Simulation summary

orthorhombic Si2CN4 (Aea2), Ag incorporated on the C sublattice (Ag_C) / DD-RSH-CAM (remark: this charge state isn't settled) / Ag–N nearest-neighbour bond length for charge +3 2.23 Å / displacement of Ag from the lattice site in charge state +3 1.48 Å / Ag–N nearest-neighbour bond length for charge +2 2.15 Å / displacement of Ag from the lattice site in charge state +2 1.59 Å